Computed values

Task: estimate the r²SCAN+rVV10 result for the ligand transfer F* + SOCl2 → Cl* + SOFCl, which hands Cl to a top Zn atom (originally bonded to 4 F and 1 O) on fluorinated (10-10) facet of wurtzite-phase ZnO carrying 11.9 F per square nanometre (1.34 nm² supercell) (remark: the surface is metastable, as it has a lower form).
Answer: chlorine-zinc distance in the transition-state geometry, for the bond that forms 3.04 Å, sulfur-fluorine distance in the transition-state geometry, for the bond that forms 2.13 Å, interatomic S-Cl distance in the activated complex (bond cleaved by the reaction) 2.93 Å, r‡(F-Zn), shorter of two cleaved bonds 2.15 Å, F-Zn distance at the transition state, a bond that the reaction breaks, longer of two 2.18 Å and minimum possible magnitude of the TS imaginary frequency 93 cm^-1